Calculated properties

r²SCAN+rVV10 run on Cd5MnO4(OH)7F2 [P3m1, #156] finished: formation energy = -1.3 eV atom⁻¹